Simulation summary

PBEsol on r2SCAN geometries predicts that N on O's site (2.1 Å into the amorphous HfO2 from the electrode's outer plane; nearest its centre are N at 0.0 Å, Ta at 1.8 Å and Hf at 2.1 Å) in a stack of TaN(001)–amorphous HfO2–TaN(001) junction with O added at an areal density of 4.8 nm⁻² (remark: atoms' shifts narrowly missed their lab check; one small model of the interface; the stack has a lower, rebuilt form; includes a wider rearrangement of the stack) has a defect-induced initial-state Ta 4f core-level shift for one atom 1.8 Å from the defect center of -0.14 eV, a defect-induced initial-state Hf 4f core-level shift for one atom 2.1 Å from the defect center of -0.28 eV, a defect-induced initial-state Hf 4f core-level shift for one atom 2.2 Å from the defect center of -0.18 eV, an initial-state ΔBE(O 1s) due to the defect (single atom, lower ΔBE of 2 site types 2.7 Å from defect center) of -0.27 eV, an initial-state O 1s core-level shift (CLS) in binding energy due to the defect for a single atom at 2.7 Å from its centre (higher in value of 2 inequivalent sites there) of 0.06 eV and a defect-induced initial-state N 1s core-level shift for one atom 2.9 Å from the defect center of 0.09 eV.